TM gives Ga3Ge2PtSc2Y (Amm2, no. 38) an average DOS within approximately ±0.4 eV of the Fermi level of 0.441 states/eV per atom.
r2SCAN+D3(BJ)-ATM predicts that Ge-site Ga in Al3CuGe2Zr3 (P-62m, no. 189) (1/6 substitution) has a substitution energy of 0.12 eV.
HSE06 gives La2OY2 (P4/mmm, no. 123) an average DOS within approximately ±0.4 eV of the Fermi level of 0.765 states/eV per atom.
r2SCAN gives the (001) surface of HfVGe (P4/nmm) (7.2 Å film) a surface energy per unit area of 2.39 J/m^2.